Compound & Case & Functional & Remark & Transition level above valence band of orthorhombic HfO2 (+5/+4) [eV] \\
\hline
an O vacancy with added N near the interface of orthorhombic HfO2(100) on amorphous SiO2 & 0.7 Å into the orthorhombic HfO2 from interface 1 & HISS & one site in one model; a metastable level in HSE06; the defect moves or rebonds away from this site; a nearby site is lower; a lower state of another sort isn't counted; includes a wider rearrangement of the stack; its depth differs with its charge; the same calculation in HSE06 missed its lab check & 2.55 \\